Calculated properties

1. PtCoRh2La6 [R3]: MS-PBEl DOS near E_F (about ±0.4 eV) 0.722 states/eV per atom
2. HfY4N5 [I4/m], B_N (next to 2 Hf and 4 Y), 1/15 substitution: DFT (r2SCAN) DOS near E_F (about ±0.4 eV) 0.109 states/eV per atom
3. anti-NiAs-type NbN: TM DOS near E_F (about ±0.4 eV) 0.205 states/eV per atom
4. MoTaCN [P-3m1]: WC DOS near E_F (about ±0.4 eV) 0.299 states/eV per atom
5. In2Ti6N [P4/mmm], Pb_In, 1/8 substitution: DFT (r2SCAN) DOS near E_F (about ±0.4 eV) 1.098 states/eV per atom
6. Au12Pd3Mg [P4/mmm], Zn_Pd (site 2 of 2), 1/6 substitution: DFT (r2SCAN) DOS near E_F (about ±0.4 eV) 0.301 states/eV per atom
7. Ni3Cu2Ga [P-3m1], Ag substituting for Cu, 1 in 12: DFT (PBEsol) DOS near E_F (about ±0.4 eV) 0.520 states/eV per atom
8. AlAg2 [Cm]: DFT (r2SCAN) DOS near E_F (about ±0.4 eV) 0.260 states/eV per atom